crystal  symmetry  case  measured  functional  result
Mg3In2Cl8  P63/mmc  -  -  r2SCAN+rVV10  ρ 2.83 g/cc; signed distance to the hull of all other phases (positive above) 45 meV per atom; cohesive energy (E_coh) 3.44 eV atom⁻¹
Zn4Po3Se  I-42m  -  -  r2SCAN  ρ 6.89 g/cc; signed distance to the hull of all other phases (positive above) 23 meV per atom; cohesive energy (E_coh) 2.29 eV atom⁻¹
Bi31MoAs16S32  Pm  -  -  r2SCAN+rVV10  ρ 7.16 g/cc; signed distance to the hull of all other phases (positive above) 54 meV per atom; cohesive energy (E_coh) 3.18 eV atom⁻¹; DOS(EF) 0.00 per eV per atom
Ba8IrV15O40(SeO3)8  Pm  -  -  r2SCAN  ρ 4.58 g/cc; signed distance to the hull of all other phases (positive above) 28 meV per atom; cohesive energy (E_coh) 5.32 eV atom⁻¹
PtTi4O10  I41/a  -  -  r2SCAN  ρ 5.22 g/cc; signed distance to the hull of all other phases (positive above) 75 meV per atom; cohesive energy (E_coh) 6.23 eV atom⁻¹
Li5AgO4  Fddd  -  -  r2SCAN  ρ 3.40 g/cc; signed distance to the hull of all other phases (positive above) -5 meV per atom; cohesive energy (E_coh) 3.82 eV atom⁻¹
ordered Ba2Zr0.75Ti0.25Se0.5S3.5  Cmmm  spin-restricted  -  vdW-DF3-opt2  ρ 4.44 g/cc
Al2F7  I-4m2  -  -  r2SCAN  ρ 2.76 g/cc; cohesive energy (E_coh) 4.90 eV atom⁻¹
ordered Mg0.5Cd0.5S  Pna21  -  -  r2SCAN+rVV10  ρ 3.52 g/cc; signed distance to the hull of all other phases (positive above) 25 meV per atom; cohesive energy (E_coh) 3.54 eV atom⁻¹
Mg20BeSe20S  P1  -  -  HSEsol  ρ 3.31 g/cc; signed distance to the hull of all other phases (positive above) 43 meV per atom
SrSc7In7SnF48  P1  -  -  r2SCAN0  ρ 3.63 g/cc; signed distance to the hull of all other phases (positive above) 25 meV per atom
Tl2Se2O7  C2/c  -  -  r2SCAN+rVV10  ρ 6.00 g/cc; signed distance to the hull of all other phases (positive above) 45 meV per atom; cohesive energy (E_coh) 3.55 eV atom⁻¹
FeTi4Sn3O16  C2/m  -  -  r2SCAN+U  ρ 5.37 g/cc; signed distance to the hull of all other phases (positive above) 51 meV per atom
Nb4SiS4  I4/mcm  -  -  PBEsol  ρ 3.63 g/cc; signed distance to the hull of all other phases (positive above) 134 meV per atom; DOS(EF) 0.07 per eV per atom
Lu2Co2I  P63/mmc  -  -  r2SCAN  ρ 8.86 g/cc; signed distance to the hull of all other phases (positive above) 31 meV per atom; cohesive energy (E_coh) 4.42 eV atom⁻¹; DOS(EF) 0.34 per eV per atom
MgIn2SiP4  I-42m  -  -  r2SCAN+rVV10  ρ 3.66 g/cc; signed distance to the hull of all other phases (positive above) 6 meV per atom; cohesive energy (E_coh) 3.69 eV atom⁻¹
MgHgTe2  R3m  -  -  r2SCAN+rVV10  ρ 5.86 g/cc; signed distance to the hull of all other phases (positive above) 11 meV per atom; cohesive energy (E_coh) 2.48 eV atom⁻¹
CuTe  P4/nmm  -  CuTe (Pmmn): cohesive energy = 578 kJ/mol, or 3 eV per atom (heats of formation); CuTe (orthorhombic, Pmmn): density = 7.09 g/cm³ (298 K)  r2SCAN+rVV10  ρ 7.00 g/cc; signed distance to the hull of all other phases (positive above) -2 meV per atom; cohesive energy (E_coh) 3.39 eV atom⁻¹; DOS(EF) 0.51 per eV per atom
V13O14  P-1  -  -  r2SCAN  ρ 5.46 g/cc; signed distance to the hull of all other phases (positive above) 43 meV per atom; cohesive energy (E_coh) 6.02 eV atom⁻¹; DOS(EF) 0.34 per eV per atom
Ni4Cu4GaAl7  P-43m  -  -  r2SCAN  ρ 6.33 g/cc; signed distance to the hull of all other phases (positive above) 39 meV per atom; cohesive energy (E_coh) 4.31 eV atom⁻¹; DOS(EF) 0.22 per eV per atom
CuAlSnS4  I-4  -  CuAlSnS4 (α, cubic): density = 4.171 g/cm³ (calculated from X-ray cell)  r2SCAN  ρ 3.68 g/cc; signed distance to the hull of all other phases (positive above) 35 meV per atom; cohesive energy (E_coh) 3.96 eV atom⁻¹
Li13W15N28  P-3  -  -  r2SCAN  ρ 10.12 g/cc; signed distance to the hull of all other phases (positive above) 37 meV per atom; cohesive energy (E_coh) 5.66 eV atom⁻¹; DOS(EF) 0.36 per eV per atom
CsAsF6  R-3  -  -  r2SCAN  ρ 3.90 g/cc; signed distance to the hull of all other phases (positive above) -293 meV per atom
Mo3SeF24  Fm-3m  -  -  r2SCAN+D3  ρ 2.73 g/cc